At the MACE-MPA-0 (machine-learned potential) level, tetragonal Mn2Ag [I4/mmm] (remark: not the ground state) shows a min. optical phonon freq. at Γ (imag. as negative) of 94.69 cm-1.
At the DFT (r2SCAN) level, tetragonal CuSnBi2 [I-42d] shows a crystallographic density Dx of 7.661 g/cm3, a ⟨dNN⟩ of 2.692 Å, an a of 6.406 Å, a unit cell dimension c of 12.68 Å and an average distance from the Cu site to its 4 nearest neighbors of 2.609 Å.